{"formula": "Pt7Li", "sg": "Fm-3m, #225", "xc": "PBEsol", "formation energy from the elements [eV per atom]": -0.24}
{"formula": "GaAlNP", "sg": "R3m, #160", "xc": "LDA", "formation energy from the elements [eV per atom]": -0.65}
{"formula": "Ga2Se2Te", "sg": "R3m, #160", "xc": "rev-vdW-DF2", "formation energy from the elements [eV per atom]": -0.33}
{"formula": "Zr3Ti3C4", "sg": "P3m1, #156", "xc": "r2SCAN", "remark": "doubtful: it includes the strain energy of another functional's geometry", "formation energy from the elements [eV per atom]": -0.81}
{"formula": "Nb2Cu", "sg": "P4/mmm, #123", "xc": "r2SCAN", "remark": "doubtful: it includes the strain energy of another functional's geometry", "formation energy from the elements [eV per atom]": 0.64}
{"formula": "Er2FeBC", "sg": "Pnma, #62", "xc": "PBE", "formation energy from the elements [eV per atom]": -0.27}
{"formula": "HfZr2TiO8", "sg": "C2/m, #12", "xc": "SevenNet-l3i5 (machine-learned potential)", "formation energy from the elements [eV per atom]": -3.26}
{"formula": "Dy2Mn3Ni", "sg": "Cmcm", "xc": "PBE", "formation energy from the elements [eV per atom]": -0.06}
{"formula": "Cs2PbSnI6", "sg": "P4/mmm", "xc": "PET-OMat-S (machine-learned potential)", "formation energy from the elements [eV per atom]": -1.11}
{"formula": "Si3Ge5", "sg": "P-43m, #215", "xc": "PBE", "formation energy from the elements [eV per atom]": 0.02}
{"formula": "In3Al2Sb5", "sg": "Imm2", "xc": "MACE-MPA-0 (machine-learned potential)", "formation energy from the elements [eV per atom]": -0.14}
{"formula": "KInHf2O6", "sg": "P4/mmm, #123", "xc": "SevenNet-0 (machine-learned potential)", "formation energy from the elements [eV per atom]": -2.54}
{"formula": "GaVO4", "sg": "I-4m2, #119", "xc": "PBE", "formation energy from the elements [eV per atom]": -2.00}
{"formula": "AlB2N2P", "sg": "P3m1, #156", "xc": "PBEsol", "formation energy from the elements [eV per atom]": -0.67}
{"formula": "PbSiBi2", "sg": "R3m, #160", "xc": "LDA", "formation energy from the elements [eV per atom]": 0.28}
{"formula": "Ag2TaSbO6", "sg": "R-3, #148", "xc": "SevenNet-0 (machine-learned potential)", "formation energy from the elements [eV per atom]": -1.48}
{"formula": "W3Se4Te2", "sg": "P3m1, #156", "xc": "rVV10", "formation energy from the elements [eV per atom]": -0.06}
{"formula": "CsSnI2Br", "sg": "Imma, #74", "case": "Imma-ordered", "xc": "PBE", "formation energy from the elements [eV per atom]": -1.19}
{"formula": "CdSnSbBi", "sg": "R3m", "xc": "PBEsol", "remark": "doubtful: it includes the strain energy of another functional's geometry", "formation energy from the elements [eV per atom]": 0.07}
{"formula": "GaB5N3P3", "sg": "Amm2", "xc": "PBE+D3(BJ)", "formation energy from the elements [eV per atom]": -0.04}
{"formula": "VMoC2", "sg": "R-3m, #166", "xc": "RPBE", "remark": "doubtful: it includes the strain energy of another functional's geometry", "formation energy from the elements [eV per atom]": -0.19}
{"formula": "Mg2SSe", "sg": "P3m1, #156", "xc": "PBEsol", "formation energy from the elements [eV per atom]": -1.31}
{"formula": "BiSe", "sg": "Fm-3m, #225", "lab value": "BiSe (P-3m1): formation enthalpy = -46.1 kJ/mol (298.15 K)", "xc": "rVV10", "remark": "doubtful: it includes the strain energy of another functional's geometry", "formation energy from the elements [eV per atom]": -0.15}
{"formula": "Fe2PAsSe6", "sg": "Cm", "xc": "TPSS", "remark": "doubtful: it includes the strain energy of another functional's geometry", "formation energy from the elements [eV per atom]": -0.13}